Task: estimate the GGA-PBE result for In1 N7 Sc3 Y3 in R3m, No. 160.
Answer: unit cell dimension a 3.347 Å, cell parameter along the c axis 56.73 Å, density ρ 5.562 g/cm³, avg. NN distance rNN 2.342 Å, smallest first-neighbour distance of indium 2.363 Å and distance from In to its farthest first-shell neighbor 2.363 Å

Q: What does HSE06@PBE give for Al2BN3 in P3m1 (at 4 GPa)?
A: The calculated energy gap is 5.8 eV.

Q: What does PET-OMat-S (machine-learned potential) give for GaYN2 in R3m?
A: The elastic modulus C44 is 21.62 GPa and the ν_VRH is 0.371.

Task: estimate the MACE-MPA-0 (machine-learned potential) result for In1 N2 Sc1 in R-3m, No. 166 (+2% biaxial strain in (10-10), no Poisson relaxation).
Answer: E(ε) − E(0) 10.34 meV atom⁻¹ and mean in-plane stress (negative in compression) 6.444 GPa